Simulation summary

reaction Ir(acac)3* → Ir(CH3C(O)CC(CH3)O)(acac)2* + H* on Ir(111) precovered with 3.7 NH per nm², 1.61 nm² cell, acac: acetylacetonate
functional: rev-vdW-DF2
remark: this method missed its lab check on clean surfaces' barriers; the layer rearranges into a higher form than its reference, and a lower one may exist; the search may have missed a lower arrangement of the layer
E<sub>TS</sub> − E<sub>IS</sub>, with the adsorbed reactant as initial state: 0.58 eV

the reaction Ru(CH2CHCHCH2)(PhEt)* → Ru(CH2CHCHCH2)* + PhEt* on Ru(0001) precovered with 0.6 PhEt per nm², 1.59 nm² cell, PhEt: ethylbenzene
functional: RPBE//rev-vdW-DF2
remark: the reactant is unbound in this method, so this means little
E<sub>TS</sub> − E<sub>IS</sub>, with the adsorbed reactant as initial state: 0.03 eV

the reaction Al(N(CH3)2)2(MeCp)* → Al(N(CH3)2)(MeCp)* + N(CH3)2* on Al/Sc-terminated Al3Sc(111)
functional: rev-vdW-DF2
remark: this method missed its lab check
E<sub>TS</sub> − E<sub>IS</sub>, with the adsorbed reactant as initial state: 0.58 eV
transition-state energy referenced to the vapor-phase reactant: -1.61 eV

SiI<sub>2</sub>CH<sub>3</sub>* → CH<sub>3</sub>* + SiI<sub>2</sub>* reaction on silicon-terminated PtSi(011) (axes b < a < c)
functional: r²SCAN+rVV10//rev-vdW-DF2
remark: the same calculation in rev-vdW-DF2 missed its lab check
E<sub>TS</sub> − E<sub>IS</sub>, with the adsorbed reactant as initial state: 1.36 eV

the reaction SiCl2SiCl3* → SiCl3* + SiCl2* on Co/Si-terminated CoSi(100)
functional: optB88-vdW//rev-vdW-DF2
remark: the same calculation in rev-vdW-DF2 missed its lab check; an adsorbate has partly split; the saddle has no imaginary mode on a rigid slab; the barrier may be far too high, as the path may not begin at the reactant's lowest pose
E<sub>TS</sub> − E<sub>IS</sub>, with the adsorbed reactant as initial state: 0.29 eV

reaction Si(CH3)(OCH(CH2N(CH3)2)(CH3))* → dmap* + SiCH3* on Cu(111), dmap: 1-dimethylamino-2-propoxide
functional: rev-vdW-DF2
remark: this method missed its lab check
E<sub>TS</sub> − E<sub>IS</sub>, with the adsorbed reactant as initial state: 1.28 eV

loss of one H atom from adsorbed CH<sub>3</sub>CCHC to the surface, forming CH<sub>2</sub>CCHC* and H*, on Al-terminated CuAl<sub>2</sub>(001) (θ phase)
functional: r²SCAN+rVV10//rev-vdW-DF2
remark: the same calculation in rev-vdW-DF2 missed its lab check; the surface itself rearranges
E<sub>TS</sub> − E<sub>IS</sub>, with the adsorbed reactant as initial state: 1.08 eV

SiH<sub>2</sub>CH<sub>2</sub>CHCH<sub>2</sub>* -> SiHCH<sub>2</sub>CHCH<sub>2</sub>* + H* on δ-Ni<sub>2</sub>Si(100) with Ni termination, in the b < a < c setting
functional: RPBE//rev-vdW-DF2
E<sub>TS</sub> − E<sub>IS</sub>, with the adsorbed reactant as initial state: 0.41 eV

reaction Ta((CH3)3CN)(N(CH3)2)2(NH)* → Ta((CH3)3CN)(N(CH3)2)2N* + H* on N-terminated ε-TaN(10-11)
functional: r²SCAN+rVV10//rev-vdW-DF2
remark: the same calculation in rev-vdW-DF2 missed its lab check
E<sub>TS</sub> − E<sub>IS</sub>, with the adsorbed reactant as initial state: 0.90 eV

*CH<sub>2</sub>CHCHCH → *CH<sub>2</sub>CHCHC + *H over Rh(111)
functional: rev-vdW-DF2
remark: this method missed its lab check
E<sub>TS</sub> − E<sub>IS</sub>, with the adsorbed reactant as initial state: 0.39 eV

formation of CH<sub>3</sub>N* and C* from CH<sub>3</sub>NC* on the Si-terminated (021) facet of TiSi<sub>2</sub> in the C49 structure (axis convention a < c < b)
functional: rev-vdW-DF2
remark: this method missed its lab check
E<sub>TS</sub> − E<sub>IS</sub>, with the adsorbed reactant as initial state: 0.80 eV

H<sub>2</sub>(ads) → 2 H(ads) on Mo(110) covered with 2.9 (CH<sub>3</sub>)<sub>3</sub>CN nm⁻², supercell area of 1.75 nm²
functional: optB88-vdW//rev-vdW-DF2
remark: the same calculation in rev-vdW-DF2 missed its lab check on clean surfaces' barriers; an adsorbed state may be short-lived; it may split as it lands
E<sub>TS</sub> − E<sub>IS</sub>, with the adsorbed reactant as initial state: 0.08 eV

the reaction AlHF2* → AlF2* + H* on Al-terminated Al3Ta(110)
functional: RPBE//rev-vdW-DF2
remark: the top lies below the separated reactants or products
E<sub>TS</sub> − E<sub>IS</sub>, with the adsorbed reactant as initial state: 0.51 eV
transition-state energy referenced to the vapor-phase reactant: -1.03 eV

the reaction AlHCl2* → AlHCl* + Cl* on Al-terminated RuAl(100)
functional: RPBE//rev-vdW-DF2
E<sub>TS</sub> − E<sub>IS</sub>, with the adsorbed reactant as initial state: 0.62 eV
transition-state energy referenced to the vapor-phase reactant: -1.22 eV

scission of CH<sub>3</sub>I* into CH<sub>3</sub>* and I* on γ-TiAl(110) terminated by Al
functional: r²SCAN+rVV10//rev-vdW-DF2
remark: the same calculation in rev-vdW-DF2 missed its lab check; the slab's lower magnetic state isn't used
E<sub>TS</sub> − E<sub>IS</sub>, with the adsorbed reactant as initial state: 0.71 eV
transition-state energy referenced to the vapor-phase reactant: 0.26 eV

the reaction CH2* → CH* + H* on Ni/Si-terminated NiSi(111)
functional: rev-vdW-DF2
remark: this method missed its lab check
E<sub>TS</sub> − E<sub>IS</sub>, with the adsorbed reactant as initial state: 1.29 eV

reaction Mo(OH)* → Mo* + OH* on Si-terminated Mo<sub>5</sub>Si<sub>3</sub>(110)
functional: rev-vdW-DF2
remark: this method missed its lab check; an earlier saddle may be higher
E<sub>TS</sub> − E<sub>IS</sub>, with the adsorbed reactant as initial state: 0.93 eV

elementary step Mo(PF<sub>3</sub>)<sub>2</sub>* + * → Mo(PF<sub>3</sub>)* + PF<sub>3</sub>* on Si-terminated Mo<sub>3</sub>Si(110)
functional: optB88-vdW//rev-vdW-DF2
remark: the same calculation in rev-vdW-DF2 missed its lab check
E<sub>TS</sub> − E<sub>IS</sub>, with the adsorbed reactant as initial state: 1.08 eV

reaction TiCl* → Ti* + Cl* on Si-terminated TiSi(210) (axes b < c < a)
functional: r²SCAN+rVV10//rev-vdW-DF2
remark: the same calculation in rev-vdW-DF2 missed its lab check; the saddle has no imaginary mode on a rigid slab; the top lies below the separated reactants or products
E<sub>TS</sub> − E<sub>IS</sub>, with the adsorbed reactant as initial state: 1.01 eV

formation of Al(Cp)* and N(CH<sub>3</sub>)<sub>2</sub>* from Al(N(CH<sub>3</sub>)<sub>2</sub>)(Cp)* over the mixed Al/Rh-terminated (110) facet of RhAl
functional: r²SCAN+rVV10//rev-vdW-DF2
remark: the same calculation in rev-vdW-DF2 missed its lab check
E<sub>TS</sub> − E<sub>IS</sub>, with the adsorbed reactant as initial state: 0.54 eV

SiCl<sub>2</sub>I<sub>2</sub>* → SiClI<sub>2</sub>* + Cl* on the Si-terminated (10-11) surface of hexagonal MoSi<sub>2</sub>
functional: r²SCAN+rVV10//rev-vdW-DF2
remark: the same calculation in rev-vdW-DF2 missed its lab check; an earlier saddle may be higher
E<sub>TS</sub> − E<sub>IS</sub>, with the adsorbed reactant as initial state: 0.52 eV
transition-state energy referenced to the vapor-phase reactant: -0.13 eV

CH<sub>2</sub>CHCHCH(a) → CHCHCHCH(a) + H(a) on TiN(100)-N/Ti
functional: r²SCAN+rVV10//rev-vdW-DF2
remark: the same calculation in rev-vdW-DF2 missed its lab check
E<sub>TS</sub> − E<sub>IS</sub>, with the adsorbed reactant as initial state: 1.42 eV

dissociation step *Al(CH<sub>2</sub>CHCH<sub>2</sub>)I<sub>2</sub> → *AlI<sub>2</sub> + *CH<sub>2</sub>CHCH<sub>2</sub> on the (110) facet of IrAl terminated by both Al and Ir
functional: RPBE//rev-vdW-DF2
E<sub>TS</sub> − E<sub>IS</sub>, with the adsorbed reactant as initial state: 0.65 eV
transition-state energy referenced to the vapor-phase reactant: -1.29 eV

CH<sub>3</sub>CHCH<sub>2</sub>(a) → CH<sub>3</sub>CHCH(a) + H(a) on CoAl(110)-Al/Co
functional: RPBE//rev-vdW-DF2
E<sub>TS</sub> − E<sub>IS</sub>, with the adsorbed reactant as initial state: 0.30 eV
transition-state energy referenced to the vapor-phase reactant: -0.14 eV

AlFI<sub>2</sub>(a) → AlFI(a) + I(a) on NiAl(110)-Al/Ni
functional: RPBE//rev-vdW-DF2
remark: a bond is so stretched that an adsorbate may be little more than its pieces
E<sub>TS</sub> − E<sub>IS</sub>, with the adsorbed reactant as initial state: 0.08 eV

surface step CH<sub>3</sub>CC(ads) → CH<sub>2</sub>CC(ads) + H(ads) on CsCl-structured RuSi(110) with mixed Ru/Si termination
functional: RPBE//rev-vdW-DF2
E<sub>TS</sub> − E<sub>IS</sub>, with the adsorbed reactant as initial state: 1.43 eV

surface reaction Mo(NH<sub>3</sub>)Cl<sub>4</sub>(ads) → Mo(NH<sub>3</sub>)Cl<sub>3</sub>(ads) + Cl(ads) on the Mo/N-terminated (001) plane of β-Mo<sub>2</sub>N
functional: r²SCAN+rVV10//rev-vdW-DF2
remark: the same calculation in rev-vdW-DF2 missed its lab check; may include the slab's own magnetism
E<sub>TS</sub> − E<sub>IS</sub>, with the adsorbed reactant as initial state: 0.64 eV

surface decomposition of Al(C<sub>2</sub>H<sub>5</sub>)<sub>3</sub>Cl* to Al(C<sub>2</sub>H<sub>5</sub>)<sub>3</sub>* + Cl* on the Al termination of Al<sub>3</sub>Ti(110)
functional: rev-vdW-DF2
remark: this method missed its lab check; only an estimate, as no saddle converged; a reactant or product has no intact minimum; further bonds break past the saddle
E<sub>TS</sub> − E<sub>IS</sub>, with the adsorbed reactant as initial state: 0.43 eV

H–I bond scission of HI* to H* + I* over the Si termination of TaSi<sub>2</sub>(10-12)
functional: r²SCAN+rVV10//rev-vdW-DF2
remark: the same calculation in rev-vdW-DF2 missed its lab check
E<sub>TS</sub> − E<sub>IS</sub>, with the adsorbed reactant as initial state: 0.04 eV
transition-state energy referenced to the vapor-phase reactant: -0.30 eV

CH<sub>2</sub>CO* fragmentation step giving CH<sub>2</sub>* + CO* on an Co(0001) slab
functional: optB88-vdW//rev-vdW-DF2
remark: the same calculation in rev-vdW-DF2 missed its lab check
E<sub>TS</sub> − E<sub>IS</sub>, with the adsorbed reactant as initial state: 0.07 eV
transition-state energy referenced to the vapor-phase reactant: -1.28 eV

Cl–H bond scission of HCl* to Cl* + H* over the Si termination of NiSi<sub>2</sub>(111)
functional: optB88-vdW//rev-vdW-DF2
remark: the same calculation in rev-vdW-DF2 missed its lab check
E<sub>TS</sub> − E<sub>IS</sub>, with the adsorbed reactant as initial state: 0.25 eV
transition-state energy referenced to the vapor-phase reactant: 0.03 eV

surface decomposition of SiI<sub>2</sub>CH<sub>3</sub>* to SiICH<sub>3</sub>* + I* on the Si termination of NbSi<sub>2</sub>(10-12)
functional: RPBE//rev-vdW-DF2
E<sub>TS</sub> − E<sub>IS</sub>, with the adsorbed reactant as initial state: 0.14 eV